binary-encounter-Bethe (BEB) theory on G0W0 levels//ωB97X-D3(BJ) predicts that gaseous HfCl3(OSiMe3) (name: trichloro(trimethylsiloxo)hafnium) (remark: not checked against measurements) has a maximum total EI cross section of 28.0 Å² and a position of the maximum in the electron ionisation cross-section of 72 eV.
LAK ΔSCF on r²SCAN geometries predicts that an O atom (bonded to 2 Al at 1.72 to 1.74 Å and 1 La at 2.36 Å; bonded to the added La; 2.8 Å into the amorphous Al2O3 from the electrode's outer plane) at La on Ta's site (0.8 Å outside the electrode's outer plane) in a stack of TaN(001)/a-Al2O3/TaN(001) (+4.8 O/nm²) (remark: atoms' shifts narrowly missed their lab check; one small model of the interface; the stack has a lower, rebuilt form; includes a wider rearrangement of the stack; atoms move off their sites; the shift's zero is unsure by a few tenths of an eV) has an O 1s XPS peak shift toward higher binding energy relative to the mean line of defect-free a-Al2O3 at 3–5.5 Å from the metal of -0.73 eV.
transition-state theory on RPBE with PBEsol's prefactor gives a single Ti atom adsorbed at an A-type, square-microfaceted step of Zr(0001) (remark: the same calculation in r2SCAN+rVV10 missed its lab check on barriers; the program warned about an electronic state; functionals disagree on its spin; the slab's magnetism may be an artefact) a single-path hop rate of a step-attached adatom along the step foot at 25 °C of 1.3e+06 s⁻¹, a single-path hop rate of a step-attached adatom along the step foot at 100 °C of 2.7e+07 s⁻¹, a single-path hop rate of a step-attached adatom along the step foot at 250 °C of 8.4e+08 s⁻¹ and a single-path hop rate of a step-attached adatom along the step foot at 400 °C of 5.6e+09 s⁻¹.
DFT-r2SCAN gives sodium on the magnesium site (NaMg) in magnesium oxide MgO (in the q = -1 charge state) (remark: such values missed their lab check, which had only other elements; the frozen core may make Mg's shifts 10 to 20% too large) a Mg 2p binding-energy shift from the defect-free crystal in the initial-state approximation (average of 9 atoms 2.9 Å from the defect center) of -0.39 eV and a Mg 2p binding-energy shift from the defect-free crystal in the initial-state approximation (average of 2 atoms 4.2 Å from the defect center) of -0.53 eV.
r²SCAN+rVV10//rev-vdW-DF2 gives the reaction Ni(dmap)* → Ni* + dmap* on Al-terminated NiAl(100) (dmap: 1-dimethylamino-2-propoxide) (remark: the same calculation in rev-vdW-DF2 missed its lab check) an activation energy (Ea) relative to the adsorbed reactant state of 0.75 eV.
B3LYP-D4/C-PCM with 12 explicit outer waters gives aqueous [Ag(C3H2O4)2]³⁻ (linear, singlet, ligand bound by 2 carboxyl O; ligand, in any protonation state: malonate) an average Ag–O(carboxyl) bond length of 2.135 angstrom, a number of H-bonds donated to outer-shell waters of 0.00 and a number of H-bonds accepted by the solute from the outer waters of 13.
PW6B95-D3(BJ)//ωB97X-D3(BJ) gives the exit-channel complex of the gas-phase RuOF4 + AlI3 → RuOF3I + AlFI2 ligand exchange (total electron spin 0) (remark: not checked against measurements) a ΔH_298 with respect to the isolated reactants of -223.9 kJ/mol.
optB88-vdW on rev-vdW-DF2 geometries gives an ordered monolayer of the phosphonic acid C6H6F9O3P (R-PO(OH)2 → RPO3H* + ½ H2, R = 1H,1H,2H,2H-perfluorohexyl) on pristine (111) facet of Ir (2.62 molecules per square nanometre, with 1 in the computational cell) (remark: not checked against measurements; a thicker slab probably binds a little more strongly) a ΔE_rxn per molecule (vs uncoated surface + gas, negative if favourable) of -1.85 eV.
DFT-HSE06 predicts that a carbon–nitrogen defect pair (C_i–N_i) in Si (total spin moment of 1 μB in the 0 charge state and 0 μB in the -1 charge state) has a mass-weighted atomic displacement between the relaxed 0 and -1 charge states of 0.76 amu^½ Å and a maximum atomic displacement between charge states 0 and -1 of 0.05 angstrom.
r²SCAN on r²SCAN+rVV10 geometries gives one He atom in vitreous GeSe (at one cell's bottleneck, in a ring of 11 Ge and 8 Se atoms, centred 2.29 Å from the nearest atom of the undisturbed glass, closest contact He to Ge 2.53 Å) (remark: not checked against measurements; a learned potential made the glass) a permeation energy barrier ΔE_perm (top of the easiest pathway through the glass, with the free gas as zero) of 0.78 eV and a diffusion activation energy ED (maximum along the most favourable pathway through the glass, measured from the most stable site) of 0.66 eV.
transition-state theory on ωB97M(2)//PBE0-D3(BJ) gives the gas-phase reaction Ru(Me-amd)2 + H2O → Ru(OH)(Me-amd) + HMe-amd (Me-amd: N,N'-dimethylacetamidinato) (remark: not checked against measurements; the saddle lies below the separated products; the barrier from the reactants' complex may be much higher) a base-10 logarithm of the per-molecule reaction rate in s⁻¹ at 300 °C and p(co-reactant) = 100 Pa of -2.7 and a base-10 logarithm of the per-molecule reaction rate in s⁻¹ at 400 °C and p(co-reactant) = 100 Pa of -0.8.
DFT-HSE06 predicts that W_Ga + H near the interface of amorphous HfO2 on amorphous InGaZnO4 (d_int = 1.4 Å (in a-InGaZnO4, from interface #1)) (remark: one site in one model) has a total spin magnetic moment (q = +3) of 1 μ_B and a Hirshfeld spin on the main spin-bearing atom, In, q = +3 of 0.23 μ_B.